Calculated properties

According to PBEsol on HSE06 bands + spin-orbit coupling, holes in CuAu-I GaAlAs<sub>2</sub> has a total DOS mass m<sub>d</sub>* at T = 300 K of 0.59 m_e, a 300 K effective density of states of the band of 1.1 ×10¹⁹ per cm³, a modelled thermopower at 300 K for a carrier density of 1 × 10¹⁸ cm⁻³ of 410 μV K⁻¹, a PF_max (model, 300 K) of 21 μW/(cm K²), an electronic part of the relative permittivity (ε<sub>el</sub>) of 9.40 and a static dielectric constant ε<sub>0</sub> of 11.4.
According to PBEsol on HSE06 bands + spin-orbit coupling, holes in rock-salt calcium oxide has a total DOS mass m<sub>d</sub>* at T = 300 K of 2.5 m_e, a 300 K effective density of states of the band of 10 ×10¹⁹ per cm³, a modelled thermopower at 300 K for a carrier density of 1 × 10¹⁸ cm⁻³ of 580 μV K⁻¹, a PF_max (model, 300 K) of 9.0 μW/(cm K²), an electronic part of the relative permittivity (ε<sub>el</sub>) of 3.40 and a static dielectric constant ε<sub>0</sub> of 16.5.
At the PBEsol on HSE06 bands level, mobile electrons in tetragonal rutile tin dioxide shows a total DOS mass m<sub>d</sub>* at T = 300 K of 0.23 m_e, a 300 K effective density of states of the band of 0.28 ×10¹⁹ per cm³, a modelled thermopower at 300 K for a carrier density of 1 × 10¹⁸ cm⁻³ of -260 μV K⁻¹, a PF_max (model, 300 K) of 4.6 μW/(cm K²), an electronic part of the relative permittivity (ε<sub>el</sub>) of 4.00 and a static dielectric constant ε<sub>0</sub> of 11.9.
At the PBEsol on HSE06 bands level, electrons in spinel ZnGa2O4 (Fd-3m) shows a total DOS mass m<sub>d</sub>* at T = 300 K of 0.28 m_e, a 300 K effective density of states of the band of 0.37 ×10¹⁹ per cm³, a modelled thermopower at 300 K for a carrier density of 1 × 10¹⁸ cm⁻³ of -280 μV K⁻¹, a PF_max (model, 300 K) of 5.7 μW/(cm K²), an electronic part of the relative permittivity (ε<sub>el</sub>) of 3.70 and a static dielectric constant ε<sub>0</sub> of 10.7.
According to PBEsol on HSE06 bands + spin-orbit coupling, electrons in wurtzite CdTe (P63mc) has a total DOS mass m<sub>d</sub>* at T = 300 K of 0.10 m_e, a 300 K effective density of states of the band of 0.081 ×10¹⁹ per cm³, a modelled thermopower at 300 K for a carrier density of 1 × 10¹⁸ cm⁻³ of -200 μV K⁻¹, a PF_max (model, 300 K) of 11 μW/(cm K²), an electronic part of the relative permittivity (ε<sub>el</sub>) of 7.30 and a static dielectric constant ε<sub>0</sub> of 10.3.
At the PBEsol on HSE06 bands level, electrons in In3AlAs4 (P-43m) shows a total DOS mass m<sub>d</sub>* at T = 300 K of 0.063 m_e, a 300 K effective density of states of the band of 0.040 ×10¹⁹ per cm³, a modelled thermopower at 300 K for a carrier density of 1 × 10¹⁸ cm⁻³ of -130 μV K⁻¹, a PF_max (model, 300 K) of 23 μW/(cm K²), an electronic part of the relative permittivity (ε<sub>el</sub>) of 10.8 and a static dielectric constant ε<sub>0</sub> of 13.5.
According to PBEsol on HSE06 bands + spin-orbit coupling, holes in CuAu-ordered Ga<sub>2</sub>AsP has a total DOS mass m<sub>d</sub>* at T = 300 K of 0.50 m_e, a 300 K effective density of states of the band of 0.89 ×10¹⁹ per cm³, a modelled thermopower at 300 K for a carrier density of 1 × 10¹⁸ cm⁻³ of 390 μV K⁻¹, a PF_max (model, 300 K) of 23 μW/(cm K²), an electronic part of the relative permittivity (ε<sub>el</sub>) of 10.3 and a static dielectric constant ε<sub>0</sub> of 12.4.
According to PBEsol on HSE06 bands + spin-orbit coupling, holes in rock-salt magnesium selenide (Fm-3m) has a total DOS mass m<sub>d</sub>* at T = 300 K of 1.5 m_e, a 300 K effective density of states of the band of 4.5 ×10¹⁹ per cm³, a modelled thermopower at 300 K for a carrier density of 1 × 10¹⁸ cm⁻³ of 500 μV K⁻¹, a PF_max (model, 300 K) of 5.5 μW/(cm K²), an electronic part of the relative permittivity (ε<sub>el</sub>) of 6.00 and a static dielectric constant ε<sub>0</sub> of 18.0.
According to PBEsol on HSE06 bands, electrons in chalcopyrite ZnSiP2 (I-42d) has a total DOS mass m<sub>d</sub>* at T = 300 K of 0.43 m_e, a 300 K effective density of states of the band of 0.71 ×10¹⁹ per cm³, a modelled thermopower at 300 K for a carrier density of 1 × 10¹⁸ cm⁻³ of -340 μV K⁻¹, a PF_max (model, 300 K) of 23 μW/(cm K²), an electronic part of the relative permittivity (ε<sub>el</sub>) of 9.40 and a static dielectric constant ε<sub>0</sub> of 11.1.
According to PBEsol on HSE06 bands, electrons in rock-salt SrO (Fm-3m) has a total DOS mass m<sub>d</sub>* at T = 300 K of 1.2 m_e, a 300 K effective density of states of the band of 3.2 ×10¹⁹ per cm³, a modelled thermopower at 300 K for a carrier density of 1 × 10¹⁸ cm⁻³ of -460 μV K⁻¹, a PF_max (model, 300 K) of 8.1 μW/(cm K²), an electronic part of the relative permittivity (ε<sub>el</sub>) of 3.40 and a static dielectric constant ε<sub>0</sub> of 20.9.
At the PBEsol on HSE06 bands + spin-orbit coupling level, holes in Ga<sub>4</sub>AsP<sub>3</sub> (P-43m) shows a total DOS mass m<sub>d</sub>* at T = 300 K of 0.75 m_e, a 300 K effective density of states of the band of 1.6 ×10¹⁹ per cm³, a modelled thermopower at 300 K for a carrier density of 1 × 10¹⁸ cm⁻³ of 410 μV K⁻¹, a PF_max (model, 300 K) of 23 μW/(cm K²), an electronic part of the relative permittivity (ε<sub>el</sub>) of 9.80 and a static dielectric constant ε<sub>0</sub> of 11.8.